With r²SCAN, we obtain for an O atom (bonded to 1 Ga and 3 Zn; 3.43 Å from the defect) at an O vacancy holding one H (charge -1; as H on metal; the missing O was bonded to 3 In and 1 Ga; nearest metals Ga at 1.5 Å, Zn at 1.9 Å, Ga at 2.2 Å, Zn at 3.2 Å and Ga at 3.3 Å) in InGaZnO₄ in the amorphous phase (remark: not checked against measurements; a learned potential made the glass; metals trap two of the electrons, and in HSE06 such forms are almost never as stable as charge +1; without the cell's charged background, about 0.2 eV higher per unit of positive charge; with the core hole its sign may differ) an initial-state O 1s binding energy relative to the average for oxygen in the defect-free film of -0.30 eV and an initial-state O 1s core-level binding energy shift relative to the same atom in the defect-free structure of -0.26 eV.